Computed values

We ran PBEsol on MgInGa4S8 (F-43m) (remark: without LO-TO splitting) and found that its highest zone-center phonon frequency is 372 cm⁻¹.
We ran r2SCAN on HfOsIrAl (F-43m) (on the lattice of TiOsIrAl) and found that its theoretical band gap is 0.67 eV.